Simulation summary

According to GGA-PBEsol, Ca₂Au₂Ga₃Al (space group Cm, No. 8) (at 2 GPa) has a volume per atom of 18.9 A^3/atom.

At the MS2 level, an isolated sheet of SnS₂ shows a conduction band minimum below the vacuum level of 5.00 eV.